## V$_5$W$_4$Ru (110) surface (space group #123), 8.6 Å film
AM05 results
remark: doubtful: it includes the strain energy of another functional's geometry
surface energy γ: 3.38 J/m²

## Pb$_4$CdS$_5$ (100) surface (space group #87), 9.2 Å film
MS-PBEl results
remark: doubtful: it includes the strain energy of another functional's geometry
surface energy γ: 0.24 J/m²

## Rh2ZnSn4 (space group R-3m), (10-11) surface, 7.4 Å film
DFT-HSE06 results
remark: doubtful: it includes the strain energy of another functional's geometry
surface energy γ: 0.84 J/m²

## Pd$_3$In (311) surface (space group #221), 3.6 Å film
PET-OMat-S (machine-learned potential) results
surface energy γ: 1.33 J/m²

## HfPtGe (001) surface (space group #62), 11.5 Å film
DFT (LDA) results
remark: doubtful: it includes the strain energy of another functional's geometry
surface energy γ: 2.46 J/m²

## zinc diphosphide (ZnP$_2$) (space group #33), (100)-oriented surface, 13.8 Å film
r2SCAN+D3(BJ) results
surface energy γ: 0.80 J/m²

## CuAlGe (space group F-43m), (110) surface, 4.1 Å film
DFT-PBEsol results
surface energy γ: 1.09 J/m²

## Hf$_2$TiNbN$_4$ (100) surface (space group #119), 6.6 Å film
DFT-r2SCAN results
surface energy γ: 1.55 J/m²

## ordered Ga$_{0.8}$Al$_{0.2}$As$_{0.8}$Sb$_{0.2}$ (11$\bar{2}$0) surface (space group #160), 6.1 Å film
DFT-PBEsol results
surface energy γ: 0.68 J/m²

## strontium orthosilicate (Sr$_2$SiO$_4$) (space group #70), (010)-oriented surface, 5.1 Å film
rigid-ion Morse (force field) results
surface energy γ: 0.69 J/m²

## MgCu4P2 (space group P42/mnm), (001) surface, 9.3 Å film
MACE-MPA-0 (machine-learned potential) results
surface energy γ: 0.79 J/m²

## Ti$_5$Mo (110) surface (space group #2), 10.5 Å film
r2SCAN+SOC results
surface energy γ: 2.40 J/m²

## ScHf4N4 (space group I4/m), (001) surface, 9.0 Å film
DFT-r2SCAN results
surface energy γ: 1.66 J/m²

## Pb$_2$CdS$_3$ (100) surface (space group #44), 6.3 Å film
PET-MAD-S 1.6 (machine-learned potential) results
surface energy γ: 0.64 J/m²

## RhCoNiAl3 (space group P3m1), (11-20) surface, 4.1 Å film
optB88-vdW results
remark: doubtful: it includes the strain energy of another functional's geometry
surface energy γ: 1.98 J/m²

## Sc$_6$Sn$_2$N (111) surface (space group #225), 5.1 Å film
DFT-HSE06 results
remark: doubtful: it includes the strain energy of another functional's geometry
surface energy γ: 1.12 J/m²